Compound	Case	Functional	Remark	Relative energy with respect to the ferroelectric Pca2_1 film [meV per formula unit]
HfO2, polar orthorhombic phase (Pca21)	film constrained in plane to the (001) net of the polar phase, biaxially strained by +1%, in its own energetically favored orientation	r2SCAN+rVV10	not checked against measurements	-5.0
Gd-doped polar orthorhombic Hf0.5Zr0.5O2 (Pca2₁) with Gd on 6.25% of cation sites and charge-compensating vacancies on 1.56% of O sites	polar-phase (111) in-plane lattice, ε∥ = -2%, this phase in its lowest-energy epitaxial orientation, single quasirandom Hf15Zr15Gd2O63 supercell	HSE06 on r2SCAN+rVV10 geometries	not checked against measurements	-0.6
magnesium-doped ZrO2, antipolar orthorhombic phase (Pbca), 3.12% of cation sites doped, 1.56% of oxygen sites vacant as compensation	polar-phase (111) in-plane lattice, ε∥ = -3%, this phase in its lowest-energy epitaxial orientation, single quasirandom Zr31MgO63 supercell	r2SCAN+rVV10	not checked against measurements	-21.5
Ge-substituted Pbca Hf0.5Zr0.5O2 (antipolar orthorhombic), Ge/(all cations) = 6.25%	polar-phase (111) in-plane lattice, ε∥ = -2%, this phase in its lowest-energy epitaxial orientation, single quasirandom Hf15Zr15Ge2O64 supercell	PBEsol	not checked against measurements	-10.9